Computed values

AlH(N(CH$_{3}$)$_{2}$)2(ad) on the (110) face of RuAl ending in a mixed Al–Ru layer | rev-vdW-DF2 | zero-point energy change on adsorption (ΔZPE) -0.05 eV | net atoms-in-molecules (AIM) charge of the adsorbate 0.26 e | work-function difference between the surface with and without the adsorbate, one adsorbate per 1.01 nm² -0.99 eV | highest adsorbate normal-mode frequency (harmonic approximation) 3059 cm^-1